Simulation summary

MnNi₉Si₂ [No. 123] by r2SCAN => magnetic moment per atom 0.56 Bohr magnetons per atom
Cs₃SrCr₂Cl₉ [No. 5] by r²SCAN+U+rVV10 => magnetic moment per atom 0.53 Bohr magnetons per atom
Sc5Sn3Si [P63/mcm] by r2SCAN => magnetic moment per atom 0.00 Bohr magnetons per atom
Li₂AgPuBr₈ [No. 2] by r²SCAN+U => magnetic moment per atom 0.00 Bohr magnetons per atom